r2SCAN meta-GGA predicts that a neutral Co vacancy defect in CoNi<sub>7</sub>Si<sub>8</sub> (P-1) (Co-rich) has a formation energy of the unrelaxed defect of 2.26 eV and a change in total magnetization of 0.0 μ_B.
r2SCAN meta-GGA gives a neutral P vacancy defect in CaZr<sub>4</sub>(PO<sub>4</sub>)<sub>6</sub> (R-3) (P-rich) a formation energy of the unrelaxed defect of 17.68 eV and a change in total magnetization of 1 μ_B.
r2SCAN meta-GGA gives a neutral Cu vacancy defect in orthorhombic La<sub>2</sub>CuO<sub>4</sub> (Cu-rich) a formation energy of the unrelaxed defect of 2.41 eV and a change in total magnetization of 1 μ_B.
r2SCAN+U gives a neutral O vacancy defect in cubic BaFeO<sub>3</sub> (O-rich) a formation energy of the unrelaxed defect of 1.71 eV and a change in total magnetization of 1.7 μ_B.
r2SCAN meta-GGA predicts that a neutral P vacancy in MgPd5P (P4/mmm) (P-rich) has a formation energy of the unrelaxed defect of 3.97 eV and a change in total magnetization of 0.0 μ_B.
r2SCAN+rVV10 predicts that a neutral Sb vacancy defect in In<sub>3</sub>GaSb<sub>4</sub> (P-43m) (Sb-rich) has a formation energy of the unrelaxed defect of 3.13 eV.
r2SCAN meta-GGA predicts that a neutral S vacancy in Zn5Se4S (R3m) (S-rich) has a formation energy of the unrelaxed defect of 4.61 eV and a change in total magnetization of 0.0 μ_B.
r2SCAN meta-GGA predicts that a neutral O vacancy defect in Gd<sub>2</sub>Si<sub>2</sub>O<sub>7</sub> (Pnma) (Wyckoff position 4c at (0.08, 0.25, 0.44), O-rich limit) has a formation energy of the unrelaxed defect of 6.70 eV and a change in total magnetization of 0.0 μ_B.
r2SCAN meta-GGA gives a neutral Ru vacancy defect in 4H-BaRuO<sub>3</sub> (P6<sub>3</sub>/mmc) (Ru-rich) a formation energy of the unrelaxed defect of 4.70 eV and a change in total magnetization of 2.1 μ_B.
r2SCAN meta-GGA gives a neutral Fe vacancy defect in Ba<sub>6</sub>Fe<sub>25</sub>S<sub>27</sub> (P-4m2) (8l site at (0.38, 0.38, 0.62), under Fe-rich conditions) a formation energy of the unrelaxed defect of 0.03 eV and a change in total magnetization of -2 μ_B.
r2SCAN meta-GGA predicts that a neutral Ni vacancy defect in Zr<sub>9</sub>Mo<sub>4</sub>Ni (P6<sub>3</sub>/mmc) (Ni-rich) has a formation energy of the unrelaxed defect of 1.69 eV and a change in total magnetization of 0.0 μ_B.
r2SCAN meta-GGA predicts that a neutral F vacancy defect in La<sub>2</sub>OSeF<sub>2</sub> (R-3m) (Wyckoff position 6c at (0, 0, 0.04), F-rich limit) has a formation energy of the unrelaxed defect of 6.33 eV and a change in total magnetization of 1 μ_B.
r2SCAN meta-GGA gives a neutral Ba vacancy in BaMgF4 (Cmc21) (Ba-rich) a formation energy of the unrelaxed defect of 15.56 eV and a change in total magnetization of 2 μ_B.
r2SCAN meta-GGA gives a neutral Nb vacancy defect in InNbTeO<sub>5</sub>(TeO<sub>3</sub>) (Pca2<sub>1</sub>) (Nb-rich) a formation energy of the unrelaxed defect of 19.24 eV and a change in total magnetization of 1 μ_B.
r2SCAN meta-GGA gives a neutral O vacancy in Sr5(PO4)3F (P63/m) (site 6h at 0.54 0.12 0.25, O-rich) a formation energy of the unrelaxed defect of 5.58 eV and a change in total magnetization of 0.0 μ_B.
r2SCAN meta-GGA gives a neutral Os vacancy defect in OsSbSe (P2<sub>1</sub>/c) (Os-rich) a formation energy of the unrelaxed defect of 2.61 eV and a change in total magnetization of 0.0 μ_B.
r2SCAN meta-GGA gives a neutral In vacancy defect in InF<sub>3</sub> (R-3c) (In-rich) a formation energy of the unrelaxed defect of 15.66 eV and a change in total magnetization of 1 μ_B.
r2SCAN meta-GGA gives a neutral Mn vacancy defect in ErMn<sub>12</sub> (I-4m2) (Wyckoff position 8h (0.25, 0.75, 0.25), in the Mn-rich limit) a formation energy of the unrelaxed defect of 1.67 eV and a net magnetic moment change without the 4f contribution of 4.6 μ_B.
r2SCAN meta-GGA predicts that a neutral Cr vacancy defect in Zr<sub>2</sub>Cr<sub>4</sub>Si<sub>5</sub> (Ibam) (Wyckoff position 8g (0, 0.31, 0.25), Cr-rich limit) has a formation energy of the unrelaxed defect of 1.87 eV and a change in total magnetization of 2.3 μ_B.
r2SCAN meta-GGA gives a neutral F vacancy defect in BaSbF<sub>5</sub> (Pbcm) (Wyckoff 4d, x = 0.12, y = 0.2, z = 0.25, fluorine-rich growth conditions) a formation energy of the unrelaxed defect of 5.41 eV and a change in total magnetization of 1 μ_B.
r2SCAN meta-GGA gives a neutral Zr vacancy defect in Zr<sub>2</sub>CS MAX phase (Zr-rich) a formation energy of the unrelaxed defect of 4.95 eV and a change in total magnetization of 0.0 μ_B.
r2SCAN meta-GGA gives a neutral Al vacancy in Ba2Pd2Al3 (C2/m) (site 4i at 0.16 0 0.43, Al-rich) a formation energy of the unrelaxed defect of 1.84 eV and a change in total magnetization of 0.0 μ_B.
r2SCAN meta-GGA gives a neutral Cu vacancy defect in Cu<sub>3</sub>(AsO<sub>4</sub>)<sub>2</sub> (P-1) (under Cu-rich growth conditions, 1a site at x = 0, y = 0, z = 0) a formation energy of the unrelaxed defect of 4.75 eV and a change in total magnetization of 1 μ_B.
r2SCAN meta-GGA gives a neutral Sc vacancy defect in Ba<sub>3</sub>Sc<sub>4</sub>O<sub>9</sub> (R-3m) (Wyckoff position 6c at (0, 0, 0.16), Sc-rich limit) a formation energy of the unrelaxed defect of 14.59 eV and a change in total magnetization of 1 μ_B.
r2SCAN+rVV10 gives a neutral In vacancy in In3AlSb4 (I-42m) (site 4d at 0 0.5 0.25, In-rich) a formation energy of the unrelaxed defect of 3.46 eV.
r2SCAN meta-GGA gives a neutral Al vacancy defect in Co<sub>2</sub>VAl (Fm-3m) (Al-rich) a formation energy of the unrelaxed defect of 4.34 eV and a change in total magnetization of -3 μ_B.
r2SCAN meta-GGA gives a neutral S vacancy defect in Cu<sub>2</sub>BeGeS<sub>4</sub> (I-42m) (S-rich) a formation energy of the unrelaxed defect of 3.38 eV and a change in total magnetization of 0.0 μ_B.
r2SCAN meta-GGA predicts that a neutral Pd vacancy in Sc4MgPd5 (P4/mmm) (site 2h at 0.5 0.5 0.1, Pd-rich) has a formation energy of the unrelaxed defect of 1.96 eV and a change in total magnetization of 0.0 μ_B.
r2SCAN meta-GGA gives a neutral O vacancy defect in SrCuO<sub>2</sub> (Cmcm) (Wyckoff position 4c at (0, 0.56, 0.25), O-rich limit) a formation energy of the unrelaxed defect of 3.20 eV and a change in total magnetization of 0.0 μ_B.
r2SCAN meta-GGA gives a neutral Nb vacancy defect in Mg<sub>3</sub>Nb<sub>6</sub>O<sub>11</sub> (P-3m1) (Nb-rich) a formation energy of the unrelaxed defect of 6.03 eV and a change in total magnetization of 1 μ_B.
r2SCAN meta-GGA predicts that a neutral La vacancy in LaFe9Si4 (I4/mcm) (La-rich) has a formation energy of the unrelaxed defect of 5.04 eV and a change in total magnetization of 1.1 μ_B.
r2SCAN+rVV10 predicts that a neutral As vacancy defect in MgCdGe<sub>2</sub>As<sub>4</sub> (I-4) (As-rich) has a formation energy of the unrelaxed defect of 2.70 eV.